WC run on Mg2CdZnSe4 (I-42m), (100) surface, 5.9 Å film finished: ionisation energy = 5.89 eV
LDA run on ordered In0.6Ga0.4As0.8Sb0.2(010) slab (Cm), 6.4-Å-thick slab finished: ionisation energy = 5.10 eV
HSE12s run on Cd2 Pb1 Se1 Te2(010) slab (Cm), 11.3-Å-thick slab finished: ionisation energy = 5.32 eV
rVV10 run on Au1 In1 Te2 (Pccm), sheet, 2L finished: ionisation energy = 5.40 eV